Co₂InTa in No. 123 / HSE06 hybrid DFT / computed bandgap energy 0.0 eV
Be3Hg2Zn3S8 in P3m1 / HSE06 hybrid DFT / computed bandgap energy 2.2 eV